DFT results

Crystal & Space group & System & Method & Remark & Result \\
\hline
corundum (Al$_{2}$O$_{3}$) & - & Rh interstitial, net spin 1 μB at charge 0 and 0 μB at charge -1 & HISS & one vibration describes it poorly; such values missed their lab check & Huang Rhys factor (charge 0, from the geometry of charge -1) 83; effective phonon energy (charge 0, along the 0/-1 configuration coordinate) 23 meV; Huang Rhys factor (charge -1, from the geometry of charge 0) 58; effective phonon energy (charge -1, along the 0/-1 configuration coordinate) 29 meV; emission width at 0 K (electron capture at charge 0) 0.50 eV; emission width at 0 K (hole capture at charge -1) 0.56 eV \\
the gas-phase protolysis TaCl5 + HI → TaCl4I + HCl & - & - & ωB97M-V//ωB97X-D3(BJ) & - & Eckart tunneling factor at the highest transition state (100 °C) 1.3; Eckart tunneling factor at the highest transition state (200 °C) 1.2; Eckart tunneling factor at the highest transition state (300 °C) 1.1; Eckart tunneling factor at the highest transition state (400 °C) 1.1 \\
reaction Al(dmap)Cl* → Al(dmap)* + Cl* on Al-terminated θ-CuAl2(001) & - & dmap: 1-dimethylamino-2-propoxide & harmonic transition-state theory on RPBE//rev-vdW-DF2 & the surface itself rearranges; an earlier saddle may be higher & log10 of the forward rate constant in s⁻¹ (200 °C) 6.8; log10 of the forward rate constant in s⁻¹ (300 °C) 7.8; log10 of the forward rate constant in s⁻¹ (400 °C) 8.4; log10 of the backward rate constant in s⁻¹ (300 °C, per site at unit coverages) 10.1 \\
clean Si-Co-Si trilayer-terminated CoSi$_{2}$(111) & - & surface Si atom (bonded to 3 Co and 2 Si, and to C of the adsorbate; 0.1 Å above the adsorbate-free surface's top heavy atom; one of 2 alike) beside intact adsorbed CpH, coverage 0.91 per nm² & RPBE ΔSCF on r²SCAN+rVV10 geometries & its lab check passed, but had no case like this & core-level Si 2p3/2 binding energy (from the Fermi level, calibrated to one measured line) 99.23 eV; core-level Si 2p3/2 binding-energy shift (relative to the substrate's own line) -0.27 eV \\
Al & Fm$\bar{3}$m & under a constant hydrostatic pressure of 4 GPa, in tension along [100], other stresses relaxed, stress and strain counted from the hydrostatic state & RPBE & - & true tensile stress (at 15% tensile strain) 10.2 GPa; true tensile stress (at 17.5% tensile strain) 11.3 GPa \\
As dangling bond (backed by two Ga and one As) near the interface of Al2O3 on As-terminated GaAs(001) & - & 1.6 Å into the GaAs from interface 2, the lower As-terminated (001) face of GaAs against Al2O3, total charge 0, reaction: among the atoms of As• + HF, a step that breaks F-H and forms As-H & r2SCAN & one path at one site in one model; a more direct path may be much lower; only H's modes are counted; not checked against measurements & zero-point correction to the forward barrier (with hydrogen) -0.134 eV; zero-point correction to the forward barrier (with deuterium) -0.095 eV; zero-point correction to the reverse barrier (with hydrogen) -0.084 eV; zero-point correction to the reverse barrier (with deuterium) -0.059 eV; zero-point correction to the reaction energy (with hydrogen) -0.050 eV; zero-point correction to the reaction energy (with deuterium) -0.036 eV \\
amorphous oxide with a metal composition of In:Ga:Zn = 5:1:3 & - & O atom (bonded to 2 In and 1 Ga; 2.62 Å from the defect) at an O vacancy (charge +2; the missing O was bonded to 3 In and 1 Ga; nearest metals In at 2.3 Å, In at 2.3 Å, Ga at 2.5 Å, In at 2.6 Å and In at 3.4 Å) & LAK on r²SCAN geometries & such values missed their lab check; a learned potential made the glass; the sign means little, as η is near 1 & quadrupole coupling C_Q of ¹⁷O -4.16 MHz \\
diamond cubic Si & Fd$\bar{3}$m & substitutional Sb dopant complexed with the F interstitial, in its lowest form at each charge & r2SCAN & - & relaxation volume (charge 0) 19.4 Å³; slope of the formation energy with tensile biaxial strain in the (001) plane (charge 0) -149 meV/%; slope of the formation energy with tensile strain under uniaxial stress along [110] (charge 0, minimum over orientations) -71 meV/%; slope of the formation energy with tensile strain under uniaxial stress along [110] (charge 0, maximum over orientations) -68 meV/% \\
amorphous Si3N4 with 4.3 NH2 and 4.3 NH per nm² & - & reaction C6H4N3* + H* → benzotriazole at a full inhibitor layer of benzotriazole (bound by benzotriazole + NH2* → C6H4N3* + NH3; 3.4 per nm²), 1.16 nm² cell & transition-state theory on optB88-vdW//r²SCAN+rVV10 & r2SCAN+rVV10 missed its lab check on layers' densities and losses; its edge-sharing tetrahedra may be unusually reactive; one patch of a glass that a learned potential made; the loss may only thin the layer; the products lie above the transition state; the saddle may be that of another motion; the slab has a lower form & log10 of the net rate per site in s⁻¹, ignoring competing reactions (150 °C) -27.7; log10 of the net rate per site in s⁻¹, ignoring competing reactions (250 °C) -19.0; log10 of the net rate per site in s⁻¹, ignoring competing reactions (350 °C) -13.2; log10 of the net rate per site in s⁻¹, ignoring competing reactions (450 °C) -9.1 \\
gas-phase reaction Ta((CH3)3CN)(N(CH3)2)3 → Ta(CH3C(CH3)N)(N(CH3)2)3 + CH3 & - & - & a collision-limit estimate on ωB97M(2)//PBE0-D3(BJ) with Lindemann falloff & not checked against measurements & log10 of an upper bound on the rate constant in s⁻¹ (300 °C, in 100 Pa of N2) -9.3 \\
amorphous InGaZnO4 with 6.9 OH per nm² & - & C atom (bonded to 3 H and Al; C-Al 2.00 Å; one of 2 alike) of intact adsorbed AlMe3, coverage 0.86 per nm² & HSE06 ΔSCF on r²SCAN+rVV10 geometries & its lab check passed, but had no case like this; one small patch, and a learned potential made the glass; the surface is metastable, as it has a lower form; at best metastable, as a reacted form is lower & core-level C 1s binding energy (from the vacuum level of the adsorbate-free surface, calibrated to one measured line) 287.92 eV \\
Ni$_{2}$Si & Pnma & missing Ni atom, the 4c Ni site whose nearest neighbor is Si at 2.32 Å & LAK + defect scattering theory & not checked against measurements & residual resistivity in the dilute limit (averaged over directions) 10.8 μΩ cm per at.% \\
amorphous oxide with a metal composition of In:Ga:Zn = 2:1:1 & - & O atom (neighbours Ga at 1.89 Å (which has 4 O), Zn at 2.02 Å (4 O), In at 2.27 Å (6 O), In at 2.35 Å (6 O)), defect-free, quenched sample 6 & HSE06 ΔSCF on r²SCAN geometries & not checked against measurements; a learned potential made the glass & core-level O 1s binding-energy shift (relative to its element's mean in the defect-free film) 0.01 eV \\
amorphous oxide with a metal composition of In:Ga:Zn = 1:1:4 & - & In atom (neighbours O at 2.11, 2.13, 2.14, 2.22 and 2.27 Å; H at 1.98 Å; nearest metal Zn at 3.15 Å; 1.98 Å from the defect) at interstitial H (charge 0; as H on metal; nearest metals Zn at 1.7 Å, In at 2.0 Å, Zn at 2.7 Å, In at 2.8 Å and Zn at 3.2 Å) & r2SCAN & a learned potential made the glass; the structure isn't a minimum in HSE06; this method's Ga and In couplings were 30 to 70% too small in two measured radicals; the isotropic part lacks core polarization; this form is never the stable one in HSE06 & isotropic ¹¹⁵In hyperfine coupling -230 MHz; principal ¹¹⁵In hyperfine value (smallest in size) -211 MHz; principal ¹¹⁵In hyperfine value (middle in size) -239 MHz; principal ¹¹⁵In hyperfine value (largest in size) -240 MHz \\
clean AlN(10-10) & - & band of the N-H stretch of weakly hydrogen-bonded NH2 bonded to Al and N (one mode per cell) at the reacting site after the step N2H4(g) → N2H3* + H* (at two bonded surface atoms (bare Al and bare N)), 1.2 nm² cell & r²SCAN+rVV10 & not checked against measurements; the product may have lower forms & infrared intensity (per cell, field normal to the surface) 11 km/mol \\
c-In$_{2}$O$_{3}$ & - & substitutional Al on the In site complexed with the H interstitial, charge +1, C1 symmetry, local vibrational mode: the 4th highest of 4, in a phonon gap & r2SCAN & - & share of the mode's kinetic energy (on the defect's Al) 0.18; share of the mode's kinetic energy (on an O 1.90 Å from the defect's Al) 0.14; share of the mode's kinetic energy (on an O 1.99 Å from the defect's Al, the highest in share of 3 such) 0.08; share of the mode's kinetic energy (on an O 1.95 Å from the defect's Al) 0.06; share of the mode's kinetic energy (on a nearby O) 0.05; share of the mode's kinetic energy (on an O 1.99 Å from the defect's Al, the 2nd highest in share of 3 such) 0.04 \\
model SiOCH: methylated a-SiO$_{2}$, 2.8 Si-CH$_{3}$ nm⁻², 1.4 OH nm⁻² & - & reaction OH* + Hhfac → hfac* + H2O (Hhfac = hexafluoroacetylacetone (enol)), 1.45 nm² cell, gas at 10 Pa & transition-state theory on r²SCAN+rVV10 & this method missed its lab check on sticking probabilities; one patch of a glass that a learned potential made; the slab may have a lower form & log10 of the net rate per site in s⁻¹, ignoring competing reactions (150 °C) -5.8; log10 of the net rate per site in s⁻¹, ignoring competing reactions (250 °C) -5.0; log10 of the net rate per site in s⁻¹, ignoring competing reactions (350 °C) -4.5; log10 of the net rate per site in s⁻¹, ignoring competing reactions (450 °C) -4.0 \\
Lu-substituted β-Ga$_{2}$O$_{3}$ (C2/m, Lu on Ga sites, Lu/(Lu+Ga) = 8.33 at.%, 3.2×10²¹ cm⁻³) & - & periodic array of neutral dopants, site beside 6 O, at the undoped r2SCAN lattice, no spin-orbit coupling & r2SCAN & not checked against measurements & band velocity relative to the undoped band's (corrected for the array's band folding, conduction band, at the level that one electron per dopant would reach) 0.99; spectral weight kept by the unfolded band (conduction band, at the level that one electron per dopant would reach) 92 %; share of the band on Lu (conduction band, at the level that one electron per dopant would reach) 1.9 %; share of the band on the replaced atom before doping (conduction band, at the level that one electron per dopant would reach) 4.0 % \\
clean Si0.25Ge0.75(001)-2×1 & - & band of the Si-H stretch of SiH bonded to two Ge and Si (one mode per cell) at the reacting site after the step Si2H6(g) → Si2H5* + H* (at the two atoms of one dimer (bare Si and bare Si)), 2.5 nm² cell & PBEsol & the product may have lower forms & harmonic wavenumber 2084 cm-1 \\
the Σ3 (441)/(225)[1-10] asymmetric tilt grain boundary in fcc Ir & - & - & RPBE & the same calculation in r2SCAN missed its lab check & grain boundary energy 0.839 J/m² \\
zinc blende Ge$_{0.5}$Si$_{0.5}$ & - & substitutional Zr on the Si site, in the growth that favours it most, with chemical potentials relative to the elements of -1.99 eV for Zr and 0 eV for Si & r²SCAN with HSE06 band edges & not checked against measurements & formation energy with Fermi level at valence band top (charge 0) 3.80 eV; formation energy with Fermi level at valence band top (charge -1) 5.20 eV; formation energy with Fermi level in mid gap 3.80 eV \\
monoclinic HfO$_{2}$ & - & Cu interstitial, charge -1, atom: Cu with 4 O at 1.95 to 2.38 Å and 5 Hf at 2.54 to 2.81 Å, part of the defect & HSE06 ΔSCF on r²SCAN geometries & such values missed their lab check, which had only other elements & core-level Cu 2p binding-energy shift (relative to Cu on Hf's site at charge -3) 2.39 eV \\
product complex of the gas-phase oxygen transfer RuOF4 + CO → RuF4 + CO2 & - & singlet & ωB97X-D3(BJ) & - & Ru-O distance (bond that the reaction breaks) 2.30 Å; Ru-O Mayer bond order (bond that the reaction breaks) 0.20; C-O distance (bond that the reaction forms) 1.17 Å; C-O Mayer bond order (bond that the reaction forms) 1.78 \\
gas-phase reaction InH3(AsH3) → InH3 + AsH3 & - & - & CCSD(T)//PBE0-D3(BJ) & - & bond dissociation enthalpy at 298 K 31.4 kJ/mol \\